gadolinium oxide hydroxide [No. 62] was studied in PET-OMat, harmonic (on a structure that the potential relaxed and DFT didn't), where its frequency of the softest zone-centre optic mode with a machine-learning interatomic potential (negative when imaginary) equals 64 cm-1, its highest Γ-point phonon frequency without LO-TO splitting (machine-learning potential) equals 3421 cm-1, its minimum phonon frequency over cell-doubling q-points with a machine-learned interatomic potential (negative values denote imaginary frequencies) equals 32 cm-1, its imaginary soft-mode frequency from an ML potential (most negative value, 0 if none) equals 0 cm-1, its maximum phonon frequency (machine-learning potential) equals 3441 cm-1 and its mean phonon frequency ⟨ω⟩ (MLIP) equals 614 cm-1. Within DFT (PBE), CsSn2Cl5 [I4/mcm] is found to have a net magnetization of 0.00 μB per atom. NaEuAlNbO6 [No. 8] (U: 5, valence: 3) was studied in r²SCAN+U, with Eu³⁺ and U = 5 eV, where its top of the occupied 4f states (r2SCAN+U) equals -4.5 eV and its energy position of the first unoccupied 4f state from r²SCAN+U equals 1.2 eV. CuCrO(PO4) [No. 15] was studied in r²SCANh, where its formation energy per atom equals -2.08 eV/atom. LiPbCuO4 [No. 74] was studied in DFT (r2SCAN), where its average volume per atom equals 12.5 Å^3/atom. Within r²SCAN+U, BaLaNiTcO6 [No. 1] is found to have a ρ_calc of 6.92 g/cm^3 and an energy above the convex hull of competing phases of 27 meV per atom. Within DFT (r2SCAN), Hf2Re2SiH5 [No. 129] is found to have an average volume per atom of 9.5 Å^3/atom. Within r²SCAN+U, Cs5Na4Ce3F18 [No. 1] (remark: the magnetic order is undecided) is found to have a site magnetic moment (max.) of 0.93 μB, a μ_0M_s of 0.06 T and a ferromagnetic stabilization energy relative to the lowest competing magnetic order of 0.0 meV per magnetic atom. Within DFT (r2SCAN), BaCu6As2 [No. 123] is found to have an average volume per atom of 16.9 Å^3/atom. Within DD-RSH-CAM with spin-orbit coupling, wurtzite cadmium(II) sulfide [No. 186] is found to have a calculated Eg of 2.77 eV. Experiment gives CdS (P63mc) a band gap of 2.42 eV (bulk). W2CoNiSi2 [No. 40] was studied in DFT (r2SCAN), where its formation energy per atom equals -0.40 eV/atom. K3Ba(C2)(CN)3 [No. 38] was studied in DFT (r2SCAN), where its ρ_calc equals 2.16 g/cm^3, its energy above the convex hull of competing phases equals 204 meV per atom and its crystal binding energy relative to isolated atoms equals 5.00 eV/atom. Within hybrid DFT (HSE06), GeICl [No. 156] is found to have a calculated Eg of 3.15 eV. Within DFT (r2SCAN), ScMg5Au4 [No. 166] is found to have a formation energy per atom of -0.60 eV/atom. LaOsSn [C2/m] was studied in DFT (r2SCAN), where its calculated Eg equals 0.00 eV. Within hybrid DFT (HSE06), Li2ZnTiO4 [Pm] is found to have a calculated Eg of 4.19 eV.